Computed values

Zr2V3Fe (space group R-3m) by GGA-PBE → N(E) within ~0.2 eV of E_F 0.955 states/eV per atom
Li2NiCo3O8 (space group R3m) by GGA-PBEsol → magnetization M 0.1 μB/atom
InS (indium monosulfide), sheet, +0.8% uniaxial strain in its plane, at right angles to a shortest lattice vector by HSE06 → electron affinity χ 4.3 eV
SnGe6C (space group P3m1) by PW91 → N(E) within ~0.2 eV of E_F 0.132 states/eV per atom
Li4NbO4 (space group I4/m), +0.5% uniaxial strain along [100] by GGA-PBE → N(E) within ~0.2 eV of E_F 0.032 states/eV per atom, E(ε) − E(0) 0.055 meV/atom, applied uniaxial stress (σ > 0 for tension) 0.385 GPa
AuGaSeTe (space group P4/mmm) by PBE+D4 → N(E) within ~0.2 eV of E_F 0.368 states/eV per atom, average Fermi velocity 10.50 10⁵ m/s
RbI (rubidium iodide) (space group P63/mmc), at 1 GPa by PET-MAD-S 1.6 (machine-learned potential) → incompressibility 15 GPa; vs observed: RbI (Fm-3m) at ambient pressure: bulk modulus = 11.1 GPa (300 K)
ZnSiN2 (zinc silicon nitride) (space group R3m) by GGA-PBEsol → electron effective mass 0.23 m_0
beta′-NbRu, +2.4% uniaxial strain along [110], other dimensions held by GGA-PBEsol → calculated electronic band gap 0.0 eV
L12 LaPd3 (space group Pm-3m), -1% biaxial strain in the (001) plane by GGA-PBE → min. optical phonon freq. at Γ (imag. as negative) 90.17 cm^-1
Ni2CuZn3 (space group P4/mmm), -1% biaxial strain in the (110) plane by GGA-PBEsol → lattice parameter along the a axis 2.672 angstrom, c lattice constant 9.807 angstrom, D_calc 8.947 g/cm³, mean NN distance 2.471 angstrom, shortest center-to-vertex distance in the Cu coordination polyhedron 2.538 angstrom, longest center-to-vertex distance in the Cu coordination polyhedron 2.672 angstrom
ordered Ga2Se0.5S2.5, sheet by GGA-PBE (remark: doubtful) → mean NN distance 2.275 angstrom, thickness d from the bottommost to the topmost atom 7.545 angstrom, b-axis lattice constant 15.53 angstrom, average distance from the Ga site to its first coordination shell 2.697 angstrom
In2GaAs3 (space group P3m1) by PW91 (remark: doubtful: it includes the strain energy of another functional's geometry) → heat of formation -0.3 eV atom⁻¹
H2TaNbO6 (space group R-3) by GGA-PBEsol → cell volume per atom 9 Å³/atom
ordered W0.5Mo0.5O3 (space group Pmc21) by rVV10 → lattice parameter along the a axis 3.746 angstrom, b-axis lattice constant 3.875 angstrom, c lattice constant 14.19 angstrom, D_calc 6.060 g/cm³, mean NN distance 1.791 angstrom, shortest center-to-vertex distance in the Mo coordination polyhedron 1.686 angstrom
Pt3CoSi4 (space group P21/m) by GGA-PBEsol → shortest center-to-vertex distance in the Si coordination polyhedron 2.303 angstrom, longest center-to-vertex distance in the Si coordination polyhedron 2.999 angstrom